Pt(111) with 3.7 F/nm² on the terrace, etch step *PtF + *F → PtF2(g) (the Pt is an adatom, and takes F from the terrace), periodic surface cell, 1.07 nm² in area by RPBE//r2SCAN+rVV10 (remark: not checked against measurements; its electronic state is in doubt; the open-shell product is less sure) -> reaction energy to the separated products 1.32 eV, product desorption energy, starting from its lowest-energy adsorption mode found 1.36 eV